Within BEEF-vdW, rhombohedral Ga6AlAs6Sb (R3m) (biaxially strained by -1.5% in the (11-20) plane) is found to have a theoretical band gap of 0.00 eV. orthorhombic ordered Mg0.75Cd0.25F2 (Cmmm) (+3% biaxial strain in (100), no Poisson relaxation) was studied in HSE06@PBE, where its theoretical band gap equals 6.84 eV. Zr2Nb2B3 (C2/m) was studied in HISS, where its theoretical band gap equals 0.00 eV. Within DFT (PBEsol), tetragonal MgSc2Ge2 (P4/mbm) (+0.75% [001]/[110] shear strain) is found to have a theoretical band gap of 0.00 eV. Within r2SCAN meta-GGA, orthorhombic Zr3Ir2PdZnIn2 (Amm2) is found to have a theoretical band gap of 0.00 eV. trigonal Fe7GaAl4 (P-3m1) was studied in HSE06 hybrid DFT, where its theoretical band gap equals 0.00 eV. Within HISS+SOC, C5H8Te3 (C2/c) is found to have a theoretical band gap of 1.73 eV. tetragonal Nb4Mn (I4/m) was studied in DFT (PBEsol), where its theoretical band gap equals 0.00 eV. Within HSE06 hybrid DFT, NbCrN (P4/nmm) is found to have a theoretical band gap of 0.00 eV. Rb2NiH4 (I4/mmm) was studied in mTASK, where its theoretical band gap equals 3.17 eV. Within r²SCAN+D4, orthorhombic C2HCl5 (Pnma) (P = 1 GPa) is found to have a theoretical band gap of 4.76 eV. Within HSE06 hybrid DFT, hexagonal Lu3CuSnSe7 (P6_3) is found to have a theoretical band gap of 1.88 eV.